DFT results

* Ba<sub>12</sub>PdAu<sub>6</sub> (No. 148): r²SCAN mean atoms-in-molecules (AIM) basin volume for Ba 38.0 Å³, mean atoms-in-molecules (AIM) basin volume for Pd 47.2 Å³, mean atoms-in-molecules (AIM) basin volume for Au 54.2 Å³
* HgHfS2 (P3m1): r²SCAN+rVV10 mean atoms-in-molecules (AIM) basin volume for Hg 35.8 Å³, mean atoms-in-molecules (AIM) basin volume for Hf 11.9 Å³, mean atoms-in-molecules (AIM) basin volume for S 27.1 Å³
* BaAu<sub>2</sub>GaAl (No. 129): r²SCAN mean atoms-in-molecules (AIM) basin volume for Ba 25.2 Å³, mean atoms-in-molecules (AIM) basin volume for Au 30.2 Å³, mean atoms-in-molecules (AIM) basin volume for Ga 18.1 Å³, mean atoms-in-molecules (AIM) basin volume for Al 10.3 Å³
* huntite-type yttrium chromium borate: r²SCAN+U mean atoms-in-molecules (AIM) basin volume for Y 12.8 Å³, mean atoms-in-molecules (AIM) basin volume for Cr 7.7 Å³, mean atoms-in-molecules (AIM) basin volume for B 1.4 Å³, mean atoms-in-molecules (AIM) basin volume for O 12.7 Å³
* Ni<sub>3</sub>Sn<sub>2</sub>As<sub>2</sub> (No. 166): r²SCAN mean atoms-in-molecules (AIM) basin volume for Ni 12.4 Å³, mean atoms-in-molecules (AIM) basin volume for Sn 19.0 Å³, mean atoms-in-molecules (AIM) basin volume for As 19.9 Å³
* ZrTa<sub>2</sub>Tc<sub>3</sub> (No. 123): r²SCAN mean atoms-in-molecules (AIM) basin volume for Zr 13.2 Å³, mean atoms-in-molecules (AIM) basin volume for Ta 14.0 Å³, mean atoms-in-molecules (AIM) basin volume for Tc 19.2 Å³
* Sr4AuN (I4_1/a, #88): r²SCAN mean atoms-in-molecules (AIM) basin volume for Sr 27.3 Å³, mean atoms-in-molecules (AIM) basin volume for Au 62.2 Å³, mean atoms-in-molecules (AIM) basin volume for N 28.8 Å³
* Ta4MoSe10 (Cm): r²SCAN+rVV10 mean atoms-in-molecules (AIM) basin volume for Ta 13.7 Å³, mean atoms-in-molecules (AIM) basin volume for Mo 14.7 Å³, mean atoms-in-molecules (AIM) basin volume for Se 25.9 Å³
* MgIrSi<sub>2</sub> (No. 63): r²SCAN mean atoms-in-molecules (AIM) basin volume for Mg 5.6 Å³, mean atoms-in-molecules (AIM) basin volume for Ir 25.5 Å³, mean atoms-in-molecules (AIM) basin volume for Si 15.0 Å³
* GdRu<sub>2</sub>Si<sub>2</sub> (No. 139): r²SCAN mean atoms-in-molecules (AIM) basin volume for Gd 16.6 Å³, mean atoms-in-molecules (AIM) basin volume for Ru 19.4 Å³, mean atoms-in-molecules (AIM) basin volume for Si 14.2 Å³
* V<sub>5</sub>WMo<sub>6</sub> (No. 71): r²SCAN mean atoms-in-molecules (AIM) basin volume for V 10.7 Å³, mean atoms-in-molecules (AIM) basin volume for W 17.0 Å³, mean atoms-in-molecules (AIM) basin volume for Mo 17.3 Å³
* Ba<sub>2</sub>CuTe<sub>2</sub>F<sub>2</sub> (No. 115): r²SCAN+rVV10 mean atoms-in-molecules (AIM) basin volume for Ba 24.8 Å³, mean atoms-in-molecules (AIM) basin volume for Cu 15.6 Å³, mean atoms-in-molecules (AIM) basin volume for Te 39.7 Å³, mean atoms-in-molecules (AIM) basin volume for F 14.8 Å³
* Ra<sub>2</sub>AgCl<sub>6</sub> (No. 14): r²SCAN+rVV10 mean atoms-in-molecules (AIM) basin volume for Ag 16.8 Å³, mean atoms-in-molecules (AIM) basin volume for Ra 29.7 Å³, mean atoms-in-molecules (AIM) basin volume for Cl 31.6 Å³
* LiZn<sub>2</sub>InS<sub>4</sub> (No. 121): r²SCAN mean atoms-in-molecules (AIM) basin volume for Li 3.5 Å³, mean atoms-in-molecules (AIM) basin volume for Zn 13.4 Å³, mean atoms-in-molecules (AIM) basin volume for In 18.7 Å³, mean atoms-in-molecules (AIM) basin volume for S 29.7 Å³
* GaAlCl4 (Pnna): r²SCAN+rVV10 mean atoms-in-molecules (AIM) basin volume for Ga 23.3 Å³, mean atoms-in-molecules (AIM) basin volume for Al 4.5 Å³, mean atoms-in-molecules (AIM) basin volume for Cl 32.1 Å³
* TaTe<sub>4</sub> (tantalum tetratelluride) (No. 124): r²SCAN+rVV10 mean atoms-in-molecules (AIM) basin volume for Ta 15.0 Å³, mean atoms-in-molecules (AIM) basin volume for Te 33.0 Å³
* AgCuF3 (P21/c): r²SCAN+U mean atoms-in-molecules (AIM) basin volume for Ag 17.8 Å³, mean atoms-in-molecules (AIM) basin volume for Cu 9.0 Å³, mean atoms-in-molecules (AIM) basin volume for F 12.1 Å³
* LaZr2Rh2 (I4/mmm): r²SCAN mean atoms-in-molecules (AIM) basin volume for La 24.3 Å³, mean atoms-in-molecules (AIM) basin volume for Zr 16.3 Å³, mean atoms-in-molecules (AIM) basin volume for Rh 28.3 Å³
* C<sub>6</sub>H<sub>15</sub>NO<sub>4</sub> (No. 5): r²SCAN+rVV10 mean atoms-in-molecules (AIM) basin volume for C 7.6 Å³, mean atoms-in-molecules (AIM) basin volume for H 5.2 Å³, mean atoms-in-molecules (AIM) basin volume for O 15.7 Å³, mean atoms-in-molecules (AIM) basin volume for N 11.8 Å³
* Mn(N2H5)Cl3·2H2O (P21/c): r²SCAN+U+rVV10 mean atoms-in-molecules (AIM) basin volume for N 12.1 Å³, mean atoms-in-molecules (AIM) basin volume for H 2.5 Å³, mean atoms-in-molecules (AIM) basin volume for Mn 10.7 Å³, mean atoms-in-molecules (AIM) basin volume for O 17.5 Å³, mean atoms-in-molecules (AIM) basin volume for Cl 30.8 Å³
* Cs6AuH3Br2 (C2/m): r²SCAN+rVV10 mean atoms-in-molecules (AIM) basin volume for Cs 41.5 Å³, mean atoms-in-molecules (AIM) basin volume for Au 49.2 Å³, mean atoms-in-molecules (AIM) basin volume for H 21.8 Å³, mean atoms-in-molecules (AIM) basin volume for Br 46.6 Å³
* Fr3RbS2 (P-4m2): r²SCAN+rVV10 mean atoms-in-molecules (AIM) basin volume for Fr 44.2 Å³, mean atoms-in-molecules (AIM) basin volume for Rb 31.1 Å³, mean atoms-in-molecules (AIM) basin volume for S 43.3 Å³
* GaAl3N4 (Pmn21): r²SCAN mean atoms-in-molecules (AIM) basin volume for Ga 9.1 Å³, mean atoms-in-molecules (AIM) basin volume for Al 3.8 Å³, mean atoms-in-molecules (AIM) basin volume for N 16.2 Å³
* chi-Mo<sub>5</sub>Re<sub>24</sub>: r²SCAN mean atoms-in-molecules (AIM) basin volume for Mo 13.9 Å³, mean atoms-in-molecules (AIM) basin volume for Re 15.4 Å³
* Rb<sub>2</sub>KCu<sub>2</sub>Cl<sub>7</sub> (No. 139): r²SCAN+U+rVV10 mean atoms-in-molecules (AIM) basin volume for Rb 27.1 Å³, mean atoms-in-molecules (AIM) basin volume for K 20.2 Å³, mean atoms-in-molecules (AIM) basin volume for Cu 10.3 Å³, mean atoms-in-molecules (AIM) basin volume for Cl 28.3 Å³
* BaMgMo<sub>2</sub>O<sub>8</sub> (No. 164): r²SCAN mean atoms-in-molecules (AIM) basin volume for Ba 24.6 Å³, mean atoms-in-molecules (AIM) basin volume for Mg 4.6 Å³, mean atoms-in-molecules (AIM) basin volume for Mo 11.2 Å³, mean atoms-in-molecules (AIM) basin volume for O 17.9 Å³
* Hf4CuSnC2 (P-6m2, #187): r²SCAN mean atoms-in-molecules (AIM) basin volume for Hf 13.6 Å³, mean atoms-in-molecules (AIM) basin volume for Cu 21.2 Å³, mean atoms-in-molecules (AIM) basin volume for Sn 27.1 Å³, mean atoms-in-molecules (AIM) basin volume for C 14.0 Å³
* LaNi<sub>2</sub>Zn<sub>10</sub> (No. 69): r²SCAN mean atoms-in-molecules (AIM) basin volume for La 21.1 Å³, mean atoms-in-molecules (AIM) basin volume for Ni 13.3 Å³, mean atoms-in-molecules (AIM) basin volume for Zn 14.8 Å³
* Fe2(SeO3)3 (P63/m): r²SCAN+U mean atoms-in-molecules (AIM) basin volume for Fe 7.8 Å³, mean atoms-in-molecules (AIM) basin volume for Se 17.1 Å³, mean atoms-in-molecules (AIM) basin volume for O 14.6 Å³
* BiAuCl<sub>6</sub> (No. 2): r²SCAN+rVV10 mean atoms-in-molecules (AIM) basin volume for Bi 19.4 Å³, mean atoms-in-molecules (AIM) basin volume for Au 20.9 Å³, mean atoms-in-molecules (AIM) basin volume for Cl 28.4 Å³
* Eu<sub>2</sub>(CN<sub>2</sub>)Br<sub>2</sub> (No. 12): r²SCAN mean atoms-in-molecules (AIM) basin volume for Eu 20.5 Å³, mean atoms-in-molecules (AIM) basin volume for C 6.5 Å³, mean atoms-in-molecules (AIM) basin volume for N 17.6 Å³, mean atoms-in-molecules (AIM) basin volume for Br 36.6 Å³
* Cr3O8 (C2/m): r²SCAN+U+rVV10 mean atoms-in-molecules (AIM) basin volume for Cr 7.0 Å³, mean atoms-in-molecules (AIM) basin volume for O 14.5 Å³